Q: What does r2SCAN give for KSb (space group P21/c)?
A: The electron effective mass is 0.44 electron masses.

Q: What does PBEsol give for CePt4In (space group F-43m)?
A: The calculated band gap is 0.00 eV.
When it is measured, the band gap is 0 eV (cubic, a metal, no gap).